blossite (Cu2V2O7), at 300 K
functional: r²SCAN
frequency at 50% cumulative lattice thermal conductivity for 100 nm grains: 85 cm^-1
frequency at 90% cumulative lattice thermal conductivity for 100 nm grains: 278 cm^-1

film of hexagonal Si3N4(10-10) on cubic PbS(100)
functional: r²SCAN+rVV10 with HSE06 band edges
remark: this method missed its lab check
conduction band offset of Si3N4 with respect to PbS: 3.11 eV

Co-Ni-Pd compound Co2NiPd8 (space group C2/m)
functional: r²SCAN
cobalt electric field gradient (Vzz): 3.65 ×10²¹ V/m²
asymmetry parameter of the electric field gradient at Co: 0.92
size of the Co NMR quadrupolar coupling CQ: 37.1 MHz
max. NQR freq. (Co): 7.23 MHz
nickel electric field gradient (Vzz): 2.49 ×10²¹ V/m²
asymmetry parameter of the electric field gradient at Ni: 0.26

norsethite BaMg(CO3)2 (space group R-3c), Ba-site La, in the growth that favours it most
functional: r²SCAN with HSE06 band edges
remark: further charges may be stable
formation energy for EF in the middle of the band gap: 0.94 eV

ordered LaSe1.75S0.25 (space group P1), electron carriers
functional: r²SCAN + spin-orbit coupling
remark: The undoped crystal's own electrons and holes change the coefficient by 10 μV/K or more up to 10¹⁹ per cm³ at 600 K and up to 10¹⁹ at 900 K, and the second set's often at heavier doping and lower temperature too. Those values, of which some even have their sign reversed, hang on the gap, and on giving electrons and holes the same relaxation time. r2SCAN usually makes a gap too narrow
Seebeck coefficient (1e+19 cm⁻³ doping, 900 K): -8 μV/K

double perovskite Ba2TmNbO6, Nb-site W
functional: r²SCAN with HSE06 band edges
remark: further charges may be stable
spectral width of the emission at T = 300 K (h⁺ capture, initial q = 0): 0.67 eV

V2AuN (space group R-3m), 197Au Mössbauer spectrum
functional: r²SCAN
Au Mössbauer ΔEQ: -1.92 mm/s
gold electric field gradient (Vzz): -18.1 ×10²¹ V/m²
asymmetry parameter of the electric field gradient at Au: 0.00

Ba2RuH6 (space group Fm-3m), at 300 K
functional: r²SCAN
heat-carrier mean free path (median): 43 nm
median lifetime of heat-carrying phonons: 19 ps

magnesium tungsten iridium boride (Mg2WIr5B2) (space group P4/mbm)
functional: r²SCAN
boron electric field gradient (Vzz): 0.18 ×10²¹ V/m²
asymmetry parameter of the electric field gradient at B: 0.71
size of the B NMR quadrupolar coupling CQ: 0.179 MHz

SnTeI6 (space group C2/m)
functional: r²SCAN+rVV10
visible transmittance T_vis at a film thickness of 10 nm: 44 %

HfSnSi2O7 (space group C2), Hf on Si's site, in the growth that favours it most
functional: r²SCAN with HSE06 band edges
remark: further charges may be stable
formation energy for EF in the middle of the band gap: 1.54 eV

orthorhombic Ca2Si (space group Pnma), C on Si's site
functional: DD-RSH-CAM
remark: further charges may be stable
(0/+) charge transition level above the VBM: 0.08 eV
(0/+) charge transition level below the CBM: 0.59 eV

Y3Mg3PdCuAu (space group P-6), gold-197 Mössbauer spectra
functional: r²SCAN
Au Mössbauer ΔEQ: 2.23 mm/s
gold electric field gradient (Vzz): 21.0 ×10²¹ V/m²
asymmetry parameter of the electric field gradient at Au: 0.00

2H-WS2 (space group P63/mmc), W-site Hf
functional: DD-RSH-CAM
remark: this method failed its lab check on such levels
(−/0) charge transition level above the VBM: 0.29 eV

Mg-Pt-Ag-Au compound Mg4Pt2AgAu (space group R-3m)
functional: r²SCAN
gold electric field gradient (Vzz): -0.12 ×10²¹ V/m²
asymmetry parameter of the electric field gradient at Au: 0.00
size of the Au NMR quadrupolar coupling CQ: 1.53 MHz
max. NQR freq. (Au): 0.764 MHz

copper niobium oxide (CuNbO3) (space group C2/m), O-site Cl, site 4i at 0.32 0 0.98, in the growth that favours it most
functional: r²SCAN with HSE06 band edges
remark: further charges may be stable
formation energy for EF in the middle of the band gap: 1.00 eV

In-Ga compound In7Ga5 (space group Pmm2)
functional: r²SCAN
hull distance: 96 meV per atom

monoclinic RbTaO3, Ta-site W, site 4i at 0.26 0 0.7
functional: r²SCAN with HSE06 band edges
zero-phonon line (ZPL) for hole capture at q = 0: 3.91 eV
E_rel (h⁺ capture at q = 0): 0.96 eV
average vibrational quantum for hole capture by a center of charge 0: 90 meV
Huang–Rhys factor (lower bound) for hole capture in the 0 charge state: 10.6
crossing-point barrier for nonradiative multiphonon hole capture by the center in charge state 0: 2.29 eV
PL peak position for radiative hole capture by the 0 charge state: 2.96 eV

Ag2CdGeTe3Se (space group Cm), Cr on Ge's site
functional: DD-RSH-CAM
(−/0) charge transition level above the VBM: 0.24 eV
(−/0) charge transition level below the CBM: 0.54 eV

Ti-Mn-Co compound Ti2MnCo3 (space group Cmmm)
functional: r²SCAN + spin-orbit coupling
Ti orbital magnetic moment (spin quantization axis along c): -0.014 Bohr magnetons
Mn orbital magnetic moment (spin quantization axis along c): 0.014 Bohr magnetons
orbital moment μL of Ti for spins parallel to the a axis: -0.013 Bohr magnetons
orbital moment μL of Mn for spins parallel to the a axis: 0.013 Bohr magnetons

TiTaMnFe (space group P4mm)
functional: r²SCAN + spin-orbit coupling
magnetocrystalline anisotropy energy per unit volume: -0.31 MJ/m³
magnetocrystalline anisotropy energy: -0.11 meV per magnetic atom

TiRhIr2Al4 (space group R-3m)
functional: r²SCAN
iridium electric field gradient (Vzz): 1.75 ×10²¹ V/m²
asymmetry parameter of the electric field gradient at Ir: 0.52
size of the Ir NMR quadrupolar coupling CQ: 34.6 MHz
max. NQR freq. (Ir): 18.0 MHz

2H-Ge, p-type transport
functional: HSE06 + spin-orbit coupling
(S²σ/τ)_max at T = 300 K: 3.0 ×10¹⁰ W/(m K² s)
(S²σ/τ)_max at T = 600 K: 11 ×10¹⁰ W/(m K² s)
(S²σ/τ)_max at T = 900 K: 23 ×10¹⁰ W/(m K² s)

Mn-Fe compound Mn3Fe (space group Pmmm)
functional: r²SCAN + spin-orbit coupling
magnetocrystalline anisotropy energy per unit volume: 1.21 MJ/m³
magnetocrystalline anisotropy energy: 0.10 meV per magnetic atom
magnetocrystalline anisotropy field μ₀H_A: 2.5 T
magnetic hardness parameter κ: 1.00
theoretical limit of the magnetic energy product (BH)_max: 302 kJ/m³

ScZrVNi3 (space group R3m)
functional: r²SCAN + spin-orbit coupling
Sc orbital magnetic moment (spin quantization axis along c): -0.002 Bohr magnetons
Zr orbital magnetic moment (spin quantization axis along c): 0.002 Bohr magnetons
Ni orbital magnetic moment (spin quantization axis along c): 0.013 Bohr magnetons
orbital moment μL of Sc for spins parallel to the a axis: -0.001 Bohr magnetons
orbital moment μL of Zr for spins parallel to the a axis: 0.002 Bohr magnetons

Cu2HgGeSe2S2 (space group Fmm2), p-type transport
functional: HSE06 + spin-orbit coupling
Seebeck coefficient (1e+18 cm⁻³ doping, 600 K): 653 μV/K
Seebeck coefficient (1e+19 cm⁻³ doping, 600 K): 456 μV/K
Seebeck coefficient (1e+20 cm⁻³ doping, 600 K): 269 μV/K
Seebeck coefficient (1e+21 cm⁻³ doping, 600 K): 117 μV/K

Cu2FeAsO6 (space group P1)
functional: r²SCAN+U
Cu RMS displacement per axis at 298 K: 0.071 angstrom
Fe RMS displacement per axis at 298 K: 0.069 angstrom
As RMS displacement per axis at 298 K: 0.058 angstrom
O RMS displacement per axis at 298 K: 0.074 angstrom

LaIrAuSn2 (space group P21/m)
functional: r²SCAN
size of the Au NMR quadrupolar coupling CQ: 87.2 MHz
max. NQR freq. (Au): 44.0 MHz

tetragonal chalcocite (Cu2S), p-type transport
functional: HSE06 + spin-orbit coupling
Seebeck coefficient (1e+18 cm⁻³ doping, 600 K): 792 μV/K
Seebeck coefficient (1e+19 cm⁻³ doping, 600 K): 594 μV/K
Seebeck coefficient (1e+20 cm⁻³ doping, 600 K): 396 μV/K
Seebeck coefficient (1e+21 cm⁻³ doping, 600 K): 200 μV/K

sodium mercury manganese bromide (Na2HgMnBr6) (space group R3)
functional: r²SCAN+U+rVV10
mercury electric field gradient (Vzz): 3.05 ×10²¹ V/m²
asymmetry parameter of the electric field gradient at Hg: 0.02
size of the Hg NMR quadrupolar coupling CQ: 28.5 MHz
max. NQR freq. (Hg): 14.3 MHz

a-Sb8Se10Te82
functional: r²SCAN with HSE06's shift
calculated band gap energy by the Tauc method: 0.636 eV

MgSb4Te7 (space group P-3m1)
functional: r²SCAN + spin-orbit coupling
remark: The undoped crystal's own electrons and holes change the coefficient by 10 μV/K or more up to 10¹⁸ per cm³ at 300 K, up to 10¹⁹ at 600 K and up to 10²⁰ at 900 K, and the second set's often at heavier doping and lower temperature too. Those values, of which some even have their sign reversed, hang on the gap, and on giving electrons and holes the same relaxation time. r2SCAN can close a real gap. HSE06 gives these bands a gap of 0.12 eV
intrinsic Saa(600 K): -28 μV/K
intrinsic Saa(900 K): -16 μV/K
c-axis Seebeck coefficient αc (undoped, T = 600 K): 252 μV/K